Calculated properties

## LaYPd4Al2 (P-6m2, no. 187), Pd_i (q = 0) defect, supercell size: 32 atoms
HSE results
density of states within about 0.4 eV of the Fermi level: 0.411 states/eV per atom

## L12 TaRh3 (Pm-3m)
LDA (VWN) results
density of states within about 0.4 eV of the Fermi level: 0.639 states/eV per atom

## Ti5Ru4Al (P4/mmm, no. 123), H_i (q = 0) defect, supercell size: 40 atoms
GGA-PBEsol results
density of states within about 0.4 eV of the Fermi level: 0.518 states/eV per atom

## HfPtNi4 (F-43m, no. 216), V_Hf (q = 0) defect, supercell size: 24 atoms
HSE results
remark: doubtful
density of states within about 0.4 eV of the Fermi level: 0.619 states/eV per atom

## Ge2SnTe4 (P-1, no. 2), Sb_Ge defect, substituted fraction x = 1/10
r²SCAN results
density of states within about 0.4 eV of the Fermi level: 0.379 states/eV per atom

## MgPd5Te (P4/mmm), Se substituting for Te, 1 in 4
r²SCAN results
density of states within about 0.4 eV of the Fermi level: 0.298 states/eV per atom

## Ta4CuGa (P4/mcc, no. 124)
HSE results
density of states within about 0.4 eV of the Fermi level: 0.561 states/eV per atom

## CuAl5 (P4/mmm), Si substituting for Al (site 1 of 3), 1 in 20
GGA-PBEsol results
density of states within about 0.4 eV of the Fermi level: 0.359 states/eV per atom

## TiNbMo6 (P4/mmm, no. 123), W_Mo defect (site 2 of 3), substituted fraction x = 1/24
GGA-PBEsol results
density of states within about 0.4 eV of the Fermi level: 0.636 states/eV per atom

## hexagonal ZrO
rMS-RPBEl results
density of states within about 0.4 eV of the Fermi level: 0.068 states/eV per atom

## Ti5Pt3 (P63/mcm), neutral Ti vacancy (8-fold site), 32-atom cell
HSEsol results
density of states within about 0.4 eV of the Fermi level: 0.587 states/eV per atom

## IrNiCu2Al4 (Cmm2), neutral Cu-on-Al antisite (site 2 of 3), 32-atom cell
MS-PBEl results
density of states within about 0.4 eV of the Fermi level: 0.231 states/eV per atom